crystal, space group, system, method, result
cadmium fluoride, -, free-standing 2D crystal, r2SCAN, conduction band minimum below the vacuum level 4.57 eV
rhombohedral TiBi2MgO6, R-3, -, LDA, hole effective mass (harmonic mean over directions) 0.940 m_e
orthorhombic NiCo2FeB2, Fmm2, -3% biaxial strain in the (100) plane, WC, net magnetization 0.67 μB per atom
Zr2CN, R-3m, -, PBE, cell volume per atom 12.6 Å³ per atom
PdGa2, I4/mcm, -, PBEsol, DOS within ~0.2 eV of E_F 0.399 states/eV per atom
tetragonal Fe3Mn, P4/mmm, +3% biaxial strain in the (100) plane, PBEsol, DOS within ~0.2 eV of E_F 0.991 states/eV per atom; average Fermi velocity 2.619 10⁵ m/s; spin polarization near the Fermi level 40.02 %; largest atomic spin magnetic moment 2.370 Bohr magnetons; strain energy 17.14 meV/atom; average in-plane stress (σ_xx + σ_yy)/2 (tensile > 0) 8.314 GPa
rhombohedral GaB6As5Sb2, R3m, -, PET-MAD-S 1.6 (machine-learned potential), enthalpy of formation 0.07 eV/atom
MgCdSnGeO6, R3, +1% uniaxial strain along [1-100], PET-MAD-S 1.6 (machine-learned potential), cell volume per atom 11.0 Å³ per atom
orthorhombic MoW2O9, Cmmm, -1.2% uniaxial strain along [010], HSE06@PBE, calculated E_g (direct) 2.614 eV
rhombohedral YSc2LaO6, R32, -, PBE, hole effective mass (harmonic mean over directions) 0.826 m_e
monoclinic VKRbF6, P2_1, -, PBE+U, net magnetization 0.11 μB per atom
cubic ordered Al0.25In0.75N, P-43m, -, LDA, Δn (n_e − n_o) 0.000